Calculated properties

Dy<sub>5</sub>Pd<sub>2</sub>Bi (I4/mcm) was studied in r2SCAN meta-GGA (remark: 4f moments left out), where its net magnetic moment μ equals 0.00 μB/atom.

AgRe<sub>3</sub>Se<sub>5</sub> (P-1) was studied in r2SCAN+rVV10, where its net magnetic moment μ equals 0.00 μB/atom.

defect chalcopyrite ZnAl<sub>2</sub>Te<sub>4</sub> was studied in HSE06+D3, where its net magnetic moment μ equals 0.00 μB/atom.

TlPbOBr (P4/nmm) was studied in HSE06+D3, where its net magnetic moment μ equals 0.00 μB/atom.

Within r2SCAN meta-GGA, hcp Re (P63/mmc) is found to have a net magnetic moment μ of 0.00 μB/atom.

Within DFT (PBE), Ba2TaMo3P4 (P42/mcm) is found to have a net magnetic moment μ of 0.00 μB/atom.

Cu<sub>2</sub>HgS<sub>2</sub> (P-4m2) was studied in r2SCAN meta-GGA, where its net magnetic moment μ equals 0.00 μB/atom.

LaCuAs<sub>2</sub> (P4/nmm) was studied in DFT (PBEsol), where its net magnetic moment μ equals 0.00 μB/atom.

Within r2SCAN meta-GGA, Rb2CaHf11N16 (P-3m1) is found to have a net magnetic moment μ of 0.00 μB/atom.

Within r2SCAN meta-GGA, Zr<sub>2</sub>P<sub>3</sub>Te (P4mm) is found to have a net magnetic moment μ of 0.00 μB/atom.

CaAlSiN3 (Cc) was studied in r2SCAN meta-GGA, where its net magnetic moment μ equals 0.00 μB/atom.

wurtzite MgTe was studied in r2SCAN meta-GGA, where its net magnetic moment μ equals 0.00 μB/atom.

Within r2SCAN meta-GGA, CaZn<sub>26</sub>OS<sub>26</sub> (P1) is found to have a net magnetic moment μ of 0.00 μB/atom.

Within r2SCAN+rVV10, BeNiF<sub>6</sub> (P2<sub>1</sub>/c) is found to have a net magnetic moment μ of 0.00 μB/atom.

Ca<sub>6</sub>AlSbO<sub>2</sub> (P4/mmm) was studied in r2SCAN meta-GGA, where its net magnetic moment μ equals 0.00 μB/atom.

Within DFT (PBE), NaNi<sub>2</sub>P<sub>2</sub> (I4/mmm) is found to have a net magnetic moment μ of 0.00 μB/atom.